First-principles data

1. tetragonal (P42/nmc) Hf0.5Zr0.5O2 with Lu on 6.25% of the cation sites and compensating vacancies on 1.56% of the O sites, stress-free, one quasi-random Hf15Zr15Lu2O63 cell: HSE06 on r²SCAN+rVV10 geometries (remark: not checked against measurements) highest filled level relative to the polar Pca21 phase's (aligned at the anions) -0.07 eV, lowest empty level relative to the polar Pca21 phase's (aligned at the anions) 0.75 eV
2. HfZrO4 (Pc, monoclinic), Ga substituting for Hf (Ga_Hf), polar orthorhombic phase, Hf and Zr in alternate (001) planes, charge -2, spin 1/2, about C1 symmetry, nucleus: O with 1 Ga at 1.99 Å and 2 Zr at 2.01 to 2.13 Å, 1.99 Å from the atom with the most spin: HSE (remark: this charge is never the stable one) net p spin on the atom (in its PAW sphere) 0.022 electrons
3. Si–Si bond rupture on H₂O attack in aqueous medium (silicon represented by the cluster Si(SiH3)2(OH)–SiH3), 2 additional explicit water molecules, pure water, direct pathway without an adduct: DLPNO-CCSD(T)/CBS//B3LYP-D4 plus ωB97M-V/SMD solvation (remark: this method missed its lab check; the change with temperature is unreliable) log10 of the Eyring rate per bond in s⁻¹ (80 °C, in pure water) -8.9, log10 of the Eyring rate per bond in s⁻¹ (160 °C, in pure water) -6.6
4. Cu2O(100) with 5.6 bridging OH per nm² (a model of copper's native oxide), reaction O-H* + hexyne → O-(hexyne·H)* (hexyne = 3-hexyne), 1.43 nm² cell, gas at 10 Pa: transition-state theory on optB88-vdW//r²SCAN+rVV10 (remark: r2SCAN+rVV10 missed its lab check on sticking probabilities; a lower path may exist) log10 of the net rate per site in s⁻¹, ignoring competing reactions (150 °C) -8.7, log10 of the net rate per site in s⁻¹, ignoring competing reactions (250 °C) -7.4, log10 of the net rate per site in s⁻¹, ignoring competing reactions (350 °C) -6.4, log10 of the net rate per site in s⁻¹, ignoring competing reactions (450 °C) -5.9